Computed values

half-Heusler TaFeSb (F-43m) by LDA → ΔH_f -0.33 eV per atom
Cs2LiInCl6 (P4/mmm) by PBEsol → ΔH_f -1.67 eV per atom
MnCoNi2B2 (Fmm2) by MACE-MPA-0 (machine-learned potential) → ΔH_f -0.28 eV per atom
Si4 Ta1 Ti3 (Pmmm) by PBEsol → ΔH_f -0.54 eV per atom
lead indium niobate (Pb2InNbO6) (Amm2) by PBE → ΔH_f -1.81 eV per atom
Hf3 S8 Zr1 (I-42m) by PET-OMAD-S (machine-learned potential) → ΔH_f -1.38 eV per atom
Ni1 P1 V1 (Pnma) by PBE → ΔH_f -0.77 eV per atom
Li6 P1 Sb1 Te8 (Amm2) by PBE → ΔH_f -0.45 eV per atom
cubic GeTiO3 by PBEsol → ΔH_f -2.08 eV per atom
Y3ScO6 (P3m1) by PBE (remark: doubtful: it includes the strain energy of another functional's geometry) → ΔH_f -3.46 eV per atom
wurtzite boron phosphide by PBEsol → ΔH_f -0.43 eV per atom; vs experimental value: BP (cubic, F-43m): formation enthalpy = -29 kcal/mol, or -0.629 eV/atom (295 K, from violet phosphorus)
perovskite yttrium scandate by PBE → ΔH_f -3.56 eV per atom